Calculated properties

| Compound | Symmetry | System | Method | Remark | Result |
|---|---|---|---|---|---|
| trigonal K2GeF6 | - | Al_Ge defect | r2SCAN with HSE06 band edges | further charges may be stable | zero-phonon line (ZPL) for electron capture at q = 0 5.10 eV; lattice relaxation energy for electron capture by the 0 charge state 2.68 eV; ⟨ħω⟩ (e⁻ capture, initial q = 0) 59 meV; HR factor S, lower limit (e⁻ capture, charge state 0) 45.5; classical electron capture barrier for charge state 0 0.54 eV; PL band maximum ħω_max for radiative capture of a CBM electron in charge state 0 2.42 eV |
| lautite (CuAsS) | Pnma | pair of As_Cu and Cu_As antisite defects, charge: 0 | DFT (r2SCAN) | - | energy cost of swapping two nearby atoms 1.96 eV |
| Mg1 S1 | F-43m | Al_Mg defect | r2SCAN with HSE06 band edges | further charges may be stable | number of unpaired spins in charge state +1 0.00; number of unpaired spins in charge state 0 1 |
| O5 Si1 Sr3 | I4/mcm | (112) face, outermost layer half a plane of Sr, subsurface O, from the bulk band edges | hybrid DFT (HSE06) | - | EA -2.22 eV |
| baddeleyite (ZrO2) | - | Ta_Zr defect | hybrid DFT (HSE06) | - | total magnetic moment in charge state +1 0 μB; total magnetic moment in charge state 0 1 μB |
| Cd1 Hg1 S2 | Pmn21 | (010) face, outermost layer HgS, subsurface HgS, from the bulk band edges | r2SCAN+rVV10 | - | ionization potential (IP) 5.99 eV |
| B2 Cd2 O5 | P-1 | Er_Cd defect, Wyckoff site 2i, x = 0.25, y = 0.78, z = 0.63 | r2SCAN with HSE06 band edges | 4f levels left out | ε(0/+) − Ev 4.28 eV; Ec − ε(0/+) 0.08 eV |
| diamond cubic Si | Fd-3m | interstitial C next to interstitial F | DFT (r2SCAN) | at or just beyond a band edge in HSE06 | ε(0/2+) − Ev -0.28 eV |
| 3R beta-CuSCN | - | V_S defect, atomic chemical potentials pinned by the products of host decomposition | r2SCAN with HSE06 band edges | - | energy of formation for net charge 0 with the electron chemical potential at the VBM 0.75 eV |
| Ti3O3N2 | Cmcm | interstitial N | r2SCAN with HSE06 band edges | further charges may be stable | ZPL (h⁺ capture at q = -1) 1.46 eV; Franck–Condon relaxation energy on hole trapping by the -1 charge state 0.75 eV; average phonon energy for hole capture in charge state -1 67 meV; Huang–Rhys factor (lower bound) for hole capture in the -1 charge state 11.1; classical barrier ΔEb for non-radiative hole capture in the -1 charge state 0.17 eV; peak emission energy Eem for hole capture at charge -1 (if radiative) 0.71 eV |
| O7 S1 Te2 | Pmn21 | V_O defect, Wyckoff position 2a (0, 0.06, 0.91) | r2SCAN+rVV10 with HSE06 band edges | further charges may be stable; The perfect crystal gains by a distortion that a defect or a carrier set off in another calculation, so it is probably unstable at 0 K, and these numbers are for the undistorted form | spectral width of the emission at T = 300 K (e⁻ capture, initial q = +2) 0.74 eV |
| Bi1 O6 Sb1 Sn1 | P312 | N_O defect, at the allowed chemical potentials that minimize its formation energy | r2SCAN with HSE06 band edges | - | energy of formation for net charge 0 with the electron chemical potential at the VBM 3.33 eV; energy of formation for net charge -1 with the electron chemical potential at the VBM 4.53 eV |
| Ba1 F4 Pd1 | I4/mcm | (001) face, outermost layer half a plane of Pd, subsurface 2 F, from the bulk band edges | DFT (r2SCAN) | - | EA 5.28 eV |
| CdInAsS | R3m | S on As's site, in the growth that favours it most | r2SCAN+rVV10 with HSE06 band edges | - | energy of formation for net charge +1 with the electron chemical potential at the VBM -0.56 eV; energy of formation for net charge 0 with the electron chemical potential at the VBM 0.34 eV |
| Ca1 Mo2 O4 | Fd-3m | (100) face, outermost layer half a plane of Mo, subsurface 2 O | r2SCAN+U | - | local magnetic moment of the topmost Mo atoms 1.23 μB |
| Mg1 Se2 Zn1 | R3m | V_Zn defect, at the allowed chemical potentials that minimize its formation energy | r2SCAN+rVV10 with HSE06 band edges | - | E_form (EF at midgap) 1.56 eV |